Calculated properties

DFT (PBEsol) gives AlSc2Ga3N6 (space group P3m1) (uniaxially strained by -2% along [0001]) a directionally averaged hole effective mass (harmonic mean) of 0.714 m₀, a strain energy of 5.659 meV atom⁻¹ and a σ_uniaxial (tensile > 0) of -8.984 GPa.
MS2 predicts that CsGa7 (space group R-3m) has a N(E) within ~0.4 eV of E_F of 0.149 states/eV per atom.
PET-OMat-S (machine-learned potential) gives CrWB2 (space group Amm2) an average volume per atom of 9.5 Å³ per atom.
BLYP predicts that AuCu3-type LuGa3 has a N(E) within ~0.2 eV of E_F of 0.381 states/eV per atom, an avg. Fermi velocity v_F of 7.965 10⁵ m/s, a G_VRH of 21.00 GPa, a Young's modulus (Voigt–Reuss–Hill average) of 55.48 GPa, a C11 of 83.41 GPa and a C12 of 35.62 GPa.
DFT (r2SCAN) gives hexagonal close-packed Ru (remark: doubtful) an avg. Fermi velocity v_F of 6.870 10⁵ m/s.
DFT (PBEsol) predicts that a sheet of TaWSe4 (uniaxial Δa/a_0 = +4.8%, with a the shortest lattice vector) has a N(E) within ~0.2 eV of E_F of 0.470 states/eV per atom.
PBE0 predicts that In2GaPSb2 (space group I-4m2) (uniaxially strained by +2% along [001]) has a theoretical electronic band gap of 0.92 eV.
DFT (PBE) predicts that ordered Mg0.375Zn0.625O (space group P3m1) has a directionally averaged hole effective mass (harmonic mean) of 0.855 m₀.